At the rev-vdW-DF2//r2SCAN+rVV10 level, the reaction Ta(NMe2)5 → C10H29N5Ta* + H* (by C-H scission; Ta(NMe2)5 = pentakis(dimethylamido)tantalum) at a full inhibitor layer of acetylacetone (enol) (bound by Hacac → C5H7O2* + ½ H2; 2.5 per nm²), less one molecule per cell, on bare Ru(0001) (1.57 nm² cell) (remark: not checked against measurements; a product has no bond to the surface, and might desorb) shows a reaction energy (from the separated reactants to the adsorbed products) of -0.54 eV. According to RPBE//rev-vdW-DF2, Al(CH3)Cl* dissociation into AlCl* and CH3* on Mo(321) (remark: this method puts whole depositions too far uphill) has a reaction energy (each species adsorbed separately) of -0.78 eV.